r2SCAN meta-GGA run on LiMgPtSn in F-43m (remark: without LO-TO splitting) finished: highest zone-center phonon frequency = 344 cm-1
PET-OMAD-S (machine-learned potential) run on ZrTi2VSi4 in Pmm2 (remark: without LO-TO splitting) finished: highest zone-center phonon frequency = 418 cm-1